Computed values

HSE06 predicts that IrTa(PO4)3 (P1) has a calculated Eg^dir of 1.69 eV. r²SCAN predicts that ordered Sr0.5Ca0.5Hf0.5Ti0.5O3 (F-43m) has a formation energy per atom of -3.47 eV/atom.